Calculated properties

cubic InNb₃ (Pm-3n)
functional: r²SCAN
mean Bader basin volume V_Bader of Nb: 18.0 Å³
mean Bader basin volume V_Bader of In: 20.7 Å³

orthorhombic Zn₃Ti₂Sc₃ (Immm)
functional: r²SCAN
mean Bader basin volume V_Bader of Sc: 12.4 Å³
mean Bader basin volume V_Bader of Ti: 18.5 Å³
mean Bader basin volume V_Bader of Zn: 24.0 Å³

Sr2CrMoO6 (C2/m)
functional: r2SCAN+U
mean Bader basin volume V_Bader of Sr: 15.5 Å³
mean Bader basin volume V_Bader of Cr: 7.3 Å³
mean Bader basin volume V_Bader of Mo: 9.0 Å³
mean Bader basin volume V_Bader of O: 12.2 Å³

hexagonal UPH (P-6m2)
functional: r²SCAN
mean Bader basin volume V_Bader of U: 18.8 Å³
mean Bader basin volume V_Bader of P: 22.9 Å³
mean Bader basin volume V_Bader of H: 6.1 Å³

BaHfAu2Ga2 (P-6m2)
functional: r²SCAN
mean Bader basin volume V_Bader of Ba: 28.5 Å³
mean Bader basin volume V_Bader of Hf: 14.6 Å³
mean Bader basin volume V_Bader of Au: 27.6 Å³
mean Bader basin volume V_Bader of Ga: 19.3 Å³

monoclinic Ba₅Si₂N₆ (C2/m)
functional: r²SCAN
mean Bader basin volume V_Bader of Ba: 25.4 Å³
mean Bader basin volume V_Bader of Si: 3.8 Å³
mean Bader basin volume V_Bader of N: 18.8 Å³

orthorhombic In₄CuEu (Cmcm)
functional: r²SCAN
mean Bader basin volume V_Bader of Eu: 21.5 Å³
mean Bader basin volume V_Bader of Cu: 17.1 Å³
mean Bader basin volume V_Bader of In: 25.5 Å³

hexagonal AlZnEr (P6₃/mmc)
functional: r²SCAN
mean Bader basin volume V_Bader of Er: 17.1 Å³
mean Bader basin volume V_Bader of Zn: 24.3 Å³
mean Bader basin volume V_Bader of Al: 18.5 Å³

monoclinic SnCr₂Tl₂Se₆ (C2/m)
functional: r2SCAN+rVV10
mean Bader basin volume V_Bader of Tl: 30.7 Å³
mean Bader basin volume V_Bader of Cr: 10.8 Å³
mean Bader basin volume V_Bader of Sn: 16.7 Å³
mean Bader basin volume V_Bader of Se: 29.8 Å³

orthorhombic PdY₂Si (Amm2)
functional: r²SCAN
mean Bader basin volume V_Bader of Y: 16.5 Å³
mean Bader basin volume V_Bader of Pd: 29.0 Å³
mean Bader basin volume V_Bader of Si: 28.1 Å³

orthorhombic AgPdCaSr (Amm2)
functional: r²SCAN
mean Bader basin volume V_Bader of Sr: 21.0 Å³
mean Bader basin volume V_Bader of Ca: 16.3 Å³
mean Bader basin volume V_Bader of Pd: 36.4 Å³
mean Bader basin volume V_Bader of Ag: 34.7 Å³

monoclinic Rb₆H₂ICl₃ (C2/m)
functional: r2SCAN+rVV10
mean Bader basin volume V_Bader of Rb: 31.1 Å³
mean Bader basin volume V_Bader of H: 27.6 Å³
mean Bader basin volume V_Bader of I: 56.4 Å³
mean Bader basin volume V_Bader of Cl: 40.5 Å³

hexagonal Ta₂SrBa₃O₉ (P6₃/mmc)
functional: r²SCAN
mean Bader basin volume V_Bader of Ba: 25.0 Å³
mean Bader basin volume V_Bader of Sr: 16.3 Å³
mean Bader basin volume V_Bader of Ta: 9.2 Å³
mean Bader basin volume V_Bader of O: 15.5 Å³

triclinic C₂₀H₁₄CuN₁₀O₁₄S₄ (P-1)
functional: r2SCAN+rVV10
mean Bader basin volume V_Bader of Cu: 9.3 Å³
mean Bader basin volume V_Bader of C: 8.9 Å³
mean Bader basin volume V_Bader of O: 16.3 Å³
mean Bader basin volume V_Bader of N: 9.3 Å³
mean Bader basin volume V_Bader of H: 6.0 Å³
mean Bader basin volume V_Bader of S: 24.6 Å³

Zr2Zn3Al (Pmm2)
functional: r²SCAN
mean Bader basin volume V_Bader of Zr: 15.9 Å³
mean Bader basin volume V_Bader of Zn: 18.9 Å³
mean Bader basin volume V_Bader of Al: 14.9 Å³

Tl2NiO4 (Ima2)
functional: r2SCAN+U
mean Bader basin volume V_Bader of Tl: 15.1 Å³
mean Bader basin volume V_Bader of Ni: 12.4 Å³
mean Bader basin volume V_Bader of O: 13.7 Å³